First-principles data

Calculations on hexagonal NaLiSn (P63/mmc, No. 194) with r2SCAN+rVV10 yield a volume per atom of 22.2 Å3/atom.